First-principles data

| Formula | Functional | Remark | Result |
|---|---|---|---|
| Al(CH3)3I* + TiI3* -> Al(CH3)2I* + Ti(CH3)I3* on γ-TiAl(110) with Al termination | rev-vdW-DF2 | the saddle is only one stage's, and another may be higher; DFT didn't follow the whole path; a reactant or product has no intact minimum | length of the breaking Al-C bond in the transition state 2.11 Å; C-Ti separation at the saddle point for the nascent bond 3.03 Å; magnitude of the imaginary frequency at the transition state in the rigid-slab approximation 74 cm⁻¹; net QTAIM charge on the adsorbate in the transition state -1.56 e; ΔZPE‡ (forward) -0.02 eV |
| Al(CH3)I* dissociation to AlI* + CH3* on Al3Ta(110)-Al | rev-vdW-DF2 | the saddle has no imaginary mode on a rigid slab; the surface itself rearranges | length of the breaking Al-C bond in the transition state 3.81 Å; ΔZPE‡ (forward) -0.03 eV |
| surface reaction Al(CH3CH(CH2)CH3)2Cl(ads) → Al(CH3CH(CH2)CH3)Cl(ads) + CH3CH(CH2)CH3(ads) on RuAl(100) with Al termination | rev-vdW-DF2 | - | length of the breaking Al-C bond in the transition state 3.36 Å; magnitude of the imaginary frequency at the transition state in the rigid-slab approximation 21 cm⁻¹; net QTAIM charge on the adsorbate in the transition state -1.56 e; ΔZPE‡ (forward) 0.00 eV |
| reaction Al(N(CH3)2)(CH3)2* → Al(N(CH3)2)(CH3)* + CH3* on Mo(111) | rev-vdW-DF2 | the saddle has no imaginary mode on a rigid slab | length of the breaking Al-C bond in the transition state 2.67 Å; net QTAIM charge on the adsorbate in the transition state -0.38 e; ΔZPE‡ (forward) -0.03 eV |
| the reaction Al(CH3CH(CH2)CH3)2* → Al(CH3CH(CH2)CH3)* + CH3CH(CH2)CH3* on Al/Ni-terminated NiAl(110) | rev-vdW-DF2 | the saddle has no imaginary mode on a rigid slab | length of the breaking Al-C bond in the transition state 3.13 Å; net QTAIM charge on the adsorbate in the transition state 0.18 e; ΔZPE‡ (forward) -0.01 eV |
| reaction Al(CH3CH(CH2)CH3)(EtCp)* → Al(EtCp)* + CH3CH(CH2)CH3* on Al/Co-terminated CoAl(110) | rev-vdW-DF2 | - | length of the breaking Al-C bond in the transition state 2.44 Å; magnitude of the imaginary frequency at the transition state in the rigid-slab approximation 91 cm⁻¹; net QTAIM charge on the adsorbate in the transition state -0.21 e; ΔZPE‡ (forward) -0.06 eV |
| reaction Al(CH3CH(CH2)CH3)(Cp)* → Al(CH3CH(CH2)CH3)* + (Cp)* on Al-terminated Al3Ti(110) | rev-vdW-DF2 | the saddle has no imaginary mode on a rigid slab | length of the breaking Al-C bond in the transition state 2.80 Å; net QTAIM charge on the adsorbate in the transition state -0.64 e; ΔZPE‡ (forward) 0.00 eV |